crystal, symmetry, system, method, result
PbNaAgSnSe4, C2, at 2 GPa, HSE06@PBE, theoretical smallest direct gap 1.895 eV
Al2PSb, R3m, at 2 GPa, r2SCAN, hole mass (harmonic mean over directions) 0.246 m_e